{"formula": "ordered Hg0.5Zn0.5Se", "sg": "P-4m2", "case": "neutral mercury on the selenium site, 32-atom cell, μi = μi(pure element)", "xc": "MACE-MPA-0 (machine-learned potential)", "defect formation energy [eV]": 2.05}